With r²SCAN+rVV10, we obtain for monoclinic cesium potassium thallium iodide (Cs₂K₃TlI₆) (space group C2/m, no. 12) a mean Cs Bader volume of 40.7 Å³, a mean K Bader volume of 23.4 Å³, a mean Tl Bader volume of 36.7 Å³ and a mean I Bader volume of 61.5 Å³. With r2SCAN, we obtain for GdCrON (space group Pca21) a magnitude of e²qQ/h at the Cr site of 11.6 MHz, a highest nuclear quadrupole resonance frequency of chromium of 5.88 MHz, an electric field gradient (EFG) V_zz at oxygen nuclei of -2.03 ×10²¹ V/m², an EFG asymmetry (O) of 0.95, a magnitude of e²qQ/h at the O site of 1.26 MHz and a highest nuclear quadrupole resonance frequency of oxygen of 0.335 MHz. With r²SCAN+rVV10, we obtain for tetragonal strontium platinum bismuth nitride (Sr₂PtBiN) (space group P4/mmm, no. 123) a magnitude of e²qQ/h at the Bi site of 743 MHz, a highest nuclear quadrupole resonance frequency of bismuth of 124 MHz, an electric field gradient (EFG) V_zz at nitrogen nuclei of -2.55 ×10²¹ V/m², an EFG asymmetry (N) of 0.00, a magnitude of e²qQ/h at the N site of 1.26 MHz and a highest nuclear quadrupole resonance frequency of nitrogen of 0.947 MHz. Calculations on tetragonal calcium zinc gallium germanide (Ca₂Zn₄Ga₃Ge) (space group P-4m2, no. 115) with r2SCAN yield a volume-normalised absorption cross-section of a small spherical particle in water over 400–700 nm of 14 μm²/μm³ and a volume-normalised absorption cross-section of a small spherical particle in water over 700–1350 nm of 6.3 μm²/μm³. Calculations on monoclinic PtH₂Cl₆ (space group C2/c, no. 15) with r²SCAN+rVV10 yield a formation energy from the elements of -0.6 eV per atom. Calculations on tetragonal intermetallic Y₃Sn₂ (space group P4/mbm, no. 127) with r2SCAN yield a formation energy from the elements of -0.8 eV per atom. Calculations on RbYSe4 (space group P4/nbm) with r²SCAN+rVV10 yield a number of electrons in occupied 4p states per Rb atom of 6.0, an occupied Rb 4p band centre relative to the VBM of -11.53 eV, a number of electrons in occupied 4d states per Y atom of 1.8, a number of electrons in occupied 4p states per Se atom of 4.5 and an occupied Se 4p band centre relative to the VBM of -3.22 eV. Calculations on orthorhombic intermetallic Mg₁₄HfCu (space group Amm2, no. 38) with r2SCAN yield a number of electrons in occupied 5d states per Hf atom of 3.9, a normalized first moment of the occupied Hf 5d projected density of states about E_F of -1.26 eV, a number of electrons in occupied 3d states per Cu atom of 9.8 and a normalized first moment of the occupied Cu 3d projected density of states about E_F of -2.87 eV. Calculations on orthorhombic intermetallic ZrIr₅ (space group Cmmm, no. 65) with r2SCAN yield an ε′(633 nm) of -5.5 and an imaginary part of the dielectric constant at a wavelength of 633 nm of 37. With r2SCAN, we obtain for rhombohedral ScAm(BO₃)₂ (space group R-3, no. 148) a volume per atom of 11 Å^3/atom. With r2SCAN, we obtain for monoclinic gold indium tin antimonide (Au₇In₂SnSb₂) (space group C2/m, no. 12) an Au–In nearest-neighbor distance of 2.66 Å, an Au–Sb nearest-neighbor distance of 2.81 Å and an Au–Sn nearest-neighbor distance of 2.81 Å. With r2SCAN, we obtain for cubic intermetallic NiRuZnAl (space group F-43m, no. 216) an electronic density of states at the Fermi level N(E_F) of 0.35 per eV per atom.